Simulation summary

DD-PBE0 on HSE06 geometries gives Tc substituting for In (Tc_In) in bixbyite diindium trioxide (charge +3, spin 1/2, on the In site with 6 O at a mean 2.19 Å, about C2 symmetry, nucleus: Tc with 6 O at 1.78 to 2.18 Å, part of the defect and with the most spin) (remark: not checked against measurements) a quadrupole coupling constant C_Q of ⁹⁹Tc of -15.5 MHz.